At the r2SCAN+rVV10 level, C10H8Cl3NOS (P-1) shows an electron band mass of 3.50 mₑ.
At the r2SCAN+rVV10 level, ordered Ba0.25Ca0.75Te (P6_3/mmc) shows an electron band mass of 0.49 mₑ.